First-principles data

PBEsol on r2SCAN+rVV10 geometries predicts that a shorted capacitor of wurtzite Al0.67Sc0.33N (0001) between Al-ended RhAl(001) electrodes (8 cation planes thick, ordered alloy with zigzag chains of the rarer cation, CsCl-type RhAl strained to fit the film, abrupt single-domain model) (remark: the same calculation in r2SCAN+rVV10 missed its lab check; the electrode is strained by up to 5.3%; a band edge may be pinned at the Fermi level; includes any change in the interface's bonding) has a ΔΦ_B for electrons (P away from electrode − P toward electrode) of -1.01 eV.
DFT-r2SCAN predicts that the bcc W(110) / D022 Al3Ti(112) junction (listed from the bottom up, matched at 12:3 surface cells, strained by up to 1.1%, close-packed rows parallel) (remark: an idealized interface) has an interlayer separation at the W/Al3Ti interface, W underneath of 2.25 Å, a closest W–Al contact across the lower W/upper Al3Ti interface of 2.63 Å and a closest W–Ti contact across the lower W/upper Al3Ti interface of 2.66 Å.
r2SCAN+rVV10 on r2SCAN geometries predicts that brittle cleavage along a (111) sheet of Sn solutes occupying Si lattice sites in silicon (Si) (Fd-3m) (1.95 Sn per nm² or 1 per 4 primitive cells of the plane, neutral cell, cut between atomic planes 2.36 Å apart) (remark: not checked against measurements) has a change in work of separation per Sn solute atom vs. the undoped crystal, without surface relaxation of -0.37 eV, a rigid-block cohesive strength estimated at the separation of maximum traction in r2SCAN of 21.8 GPa and a relative change in maximum cleavage stress with respect to the pristine crystal, estimated at the separation where the r²SCAN traction peaks of -4.1 %.
PBE0-D3(BJ)/SMD//B3LYP-D4 gives Si-O scission by HF with HCl (aqueous, SiO2 modeled as the cluster Si(OSiH3)2(OH)-OSiH3) (3 further explicit waters, etchant at 1 mol/L, its parts already together, associative path) (remark: this method missed its lab check) a free energy of the product complex with respect to the isolated reactants at 25 °C of 11.5 kJ/mol.
r2SCAN+rVV10 predicts that the reaction [O]* + MoO2Cl2 → Cl* + [O]MoO2Cl* at a full inhibitor layer of pivalic acid (bound by tBuCOOH → C5H9O* + O* + ½ H2; 2.6 per nm²) on clean molybdenum (110) surface (1.54 nm² cell) (remark: not checked against measurements) has a ΔE, separated reactants → adsorbed products of -1.38 eV and a net reaction energy with reactants and products at infinite separation of 3.02 eV.
rev-vdW-DF2 gives SiHI adsorbed on Si-terminated MnP-type RhSi(011) (axes b < a < c) (remark: this method missed its lab check) an E_form (ref. SiH4(g), HI(g), H2(g)) of -2.10 eV.
r2SCAN molecular dynamics predicts that one impact of a neutral 8 eV He atom on bare W(100) (incident along the normal, on a line that passes 1.86 Å from W at the top and 1.91 Å from W at the top, slab at 0 K, depths below the host's highest atom, negative above it) (remark: one trajectory, not a mean) has a projectile depth at 22.8 fs of 0.57 Å, a projectile depth at 26.6 fs of 0.69 Å, a projectile depth at 41.2 fs of -0.09 Å, a projectile depth at 49.7 fs of -1.38 Å, a projectile depth at 53.4 fs of -2.02 Å and a projectile depth at 60.7 fs of -3.29 Å.
r2SCAN with semicore states gives a Ga atom (bonded to 5 O at 1.86 to 2.24 Å) in a-InGaZnO4 (defect-free, quenched sample 6) (remark: such values missed their lab check; a learned potential made the glass) a ⁷¹Ga quadrupolar coupling constant C_Q of -24.0 MHz.
PBEsol ΔSCF on r2SCAN+rVV10 geometries predicts that an F atom (in F3W; bonded to W) of the adsorbed product of the step WF4* → WF3* + F* (earlier: WF6 dissociates at its bond to F, then the fragment gives F to the face) on adsorbate-free Ru(0001) (coverage 0.99 per nm²) (remark: its lab check passed, but had no case like this; the product may have lower forms) has a binding energy of the F 1s photoemission line (zero at the Fermi level, calibrated using one measured line) of 683.65 eV.
rev-vdW-DF2//r2SCAN+rVV10 predicts that the etch step (*O)4Si + HF(g) → (*O)3SiF + *OH (HF breaking the Si-O back bond) on bare α-quartz SiO2(0001), closed by siloxane bridges (1.44 nm² cell) (remark: not checked against measurements) has an adsorption energy before reaction (negative if bound) of -0.22 eV and a reaction energy referenced to the separated reactants of 1.10 eV.
DFT-r2SCAN gives glide on (111) with slip vector 1/2[1-10] in titanium aluminide (TiAl) (P4/mmm) (under 2% tensile biaxial strain in the plane) (remark: not checked against measurements; a lower, probably false magnetic state was set aside; the true top may lie between two points) a γ_us (normal and lateral relaxation) of 561 mJ/m² and a position of the unstable stacking fault as a fraction of the slip vector (normal and lateral relaxation) of 0.68.
HSE06 + Boltzmann transport with a constant mean free path predicts that Sc3TlB (Pm-3m) (r2SCAN structure) (remark: the same calculation in r2SCAN missed its lab check) has an ordinary R_H at 295 K (low-field limit, negative if electron-like) of 5.90 ×10⁻¹⁰ m³/C.